{"compound": "amorphous SiO2 with 4.1 × 10¹⁴ OH groups/cm²", "system": "reaction (O)2Zr(NMe2)2* + H2O → (O)2Zr(NMe2)(OH)* + HNMe2 (co-reactant's ligand exchange; following O-H* + Zr(NMe2)4 → O-Zr(NMe2)3* + HNMe2 and then O-H* + O-Zr(NMe2)3* → (O)2Zr(NMe2)2* + HNMe2; the grafted Zr is bonded to two O and one OH of the surface), 1.45 nm² supercell", "method": "transition-state theory on rev-vdW-DF2//r²SCAN+rVV10", "remark": "r2SCAN+rVV10 missed its lab check on barriers; a barrierless path may exist; one patch of a glass that a learned potential made", "decadic logarithm of the rate of passage over the barrier (s⁻¹ per empty site) starting from gas at 1 Torr and 300 °C": 5.0, "decadic logarithm of the rate of passage over the barrier (s⁻¹ per empty site) starting from gas at 1 Torr and 400 °C": 4.5, "base-10 log of the elementary-step rate constant, in s⁻¹, from the adsorbed initial state at 100 °C": 8.6, "base-10 log of the elementary-step rate constant, in s⁻¹, from the adsorbed initial state at 200 °C": 9.5, "base-10 log of the elementary-step rate constant, in s⁻¹, from the adsorbed initial state at 300 °C": 10.1, "base-10 log of the elementary-step rate constant, in s⁻¹, from the adsorbed initial state at 400 °C": 10.5}
{"compound": "Si(100)-(2×1), with one F on each dimer atom", "system": "etch step (*Si)SiF3 + Br(g) → *Si• + SiBrF3(g) (Br• breaking the last Si-Si back bond; once the site has reacted with 2 F2), 1.18 nm² cell", "method": "transition-state theory on RPBE//r²SCAN+rVV10", "remark": "r2SCAN+rVV10 missed its lab check on barriers; a barrierless path may exist; semilocal DFT tends to lower or remove radicals' barriers; without the halogen atom's spin-orbit coupling", "log10 of the rate in s⁻¹ at which a free site reacts over the barrier with the gas at 1 Torr, 25 °C": -3.0, "log10 of the rate in s⁻¹ at which a free site reacts over the barrier with the gas at 1 Torr, 250 °C": 0.0, "log10 of the rate in s⁻¹ at which a free site reacts over the barrier with the gas at 1 Torr, 600 °C": 1.6}
{"compound": "Ge(100)-(2×1), with one F on each dimer atom", "system": "etch step (*Ge)2(*GeF)GeF + NH3(g) → (*Ge)2(*GeF)Ge(NH2) + HF(g) (NH3 replacing F), 1.28 nm² cell", "method": "transition-state theory on RPBE//r²SCAN+rVV10", "remark": "r2SCAN+rVV10 missed its lab check on barriers; a lower path may exist; the products lie above the transition state", "log base 10 of the number of barrier crossings per second per open site from the gas at 600 °C and 1 Torr": 1.1, "log base 10 of the per-second reaction rate constant of the adsorbed species at 25 °C": 6.8, "log base 10 of the per-second reaction rate constant of the adsorbed species at 250 °C": 9.1}